First-principles data

Task: estimate the LAK ΔSCF on r²SCAN geometries result for a metal with a share of the trapped electrons at an O vacancy holding one H (charge -1; with two electrons trapped on metals) in amorphous 5:1:3 indium-gallium-zinc oxide (remark: not checked against measurements; a learned potential made the glass; without the cell's charged background, about 0.2 eV higher per unit of positive charge; most sites may ionize in a larger cell; most sites are probably less stable than at charge +1).
Answer: site-averaged Ga 2p CLS (4 Ga sites, site BE minus mean Ga BE in the defect-free film) -0.41 eV, Ga 2p CLS (min. of 4 Ga sites, site BE minus average Ga BE in the defect-free film) -0.82 eV, ΔBE(Ga 2p) relative to the Ga mean in the defect-free film (max of 4 Ga sites) -0.15 eV, site-averaged In 3d CLS (30 In sites, site BE minus mean In BE in the defect-free film) -0.36 eV, In 3d CLS (min. of 30 In sites, site BE minus average In BE in the defect-free film) -0.70 eV and ΔBE(In 3d) relative to the In mean in the defect-free film (max of 30 In sites) 0.03 eV

Task: estimate the HSE06//r²SCAN+rVV10 result for a lone Hf ad-atom directly on AlN(10-10), with no layer in between (remark: the same calculation in r2SCAN+rVV10 missed its lab check on barriers; the adatom is metastable, as it's lower once it enters or rearranges the surface).
Answer: activation energy for adatom hopping along the easiest direction 0.990 eV and ΔE_hop, second easiest direction 3.158 eV

Task: estimate the r²SCAN+rVV10 result for an isolated Zn atom adsorbed on the basal plane of single-layer 1T-HfS2.
Answer: d_min(adatom–S) at the saddle point of the lowest-energy hopping path 3.54 angstrom, height h at the TS of the most favorable hop, above the top atom of the clean surface 2.91 angstrom, Bader charge at the saddle point for the most favorable hop 0.05 e and absolute Hirshfeld spin moment of the adatom at the saddle point of the easiest hop 0.00 μB

Q: What does hybrid DFT (HSE06) give for Be substituting for Ga adjacent to Mn substituting for Ga in wurtzite gallium nitride (space group P6_3mc) (charge -1, spin 2, about Cs symmetry, nucleus: Ga with 4 N at 1.93 to 1.95 Å, 3.19 Å from the atom with the most spin, mean of 2 alike)?
A: The ⁶⁹Ga quadrupolar coupling constant C_Q is -5.96 MHz, the quadrupolar asymmetry parameter η_Q is 0.41, the local spin population from Voronoi analysis is 0.009 electrons, the integrated s spin density inside the atomic PAW sphere is 0.002 electrons, the N_p↑ − N_p↓ in the atom's PAW sphere is 0.003 electrons and the d-orbital spin population in the atom's PAW sphere is 0.003 electrons.